[DFT (r2SCAN)] Al₂FeU [Cmcm]: enthalpy of formation = -0.3 eV per atom
[DFT (r2SCAN)] La₂Ni₃Rh [R-3m]: enthalpy of formation = -0.4 eV per atom
[hybrid DFT (HSE06)] KNaTe [Pnma]: enthalpy of formation = -1.1 eV per atom
[r2SCAN+U] ZnCo3Fe8O16 [P1]: enthalpy of formation = -1.6 eV per atom
[DFT (r2SCAN)] MgPtZn [Cmcm]: enthalpy of formation = -0.5 eV per atom
[DFT (r2SCAN)] AsCu₃S₄ [P-43m]: enthalpy of formation = -0.3 eV per atom [lab value: AsCu3S4 (enargite, Pmn21): formation enthalpy = -179 kJ/mol (298.15 K)]
[r2SCAN+rVV10] LiN₄ReSr₂ [P2₁/m]: enthalpy of formation = -1.1 eV per atom
[r2SCAN0] Ba₁₁O₁₆Sr₄Y [I4/mmm]: enthalpy of formation = -2.8 eV per atom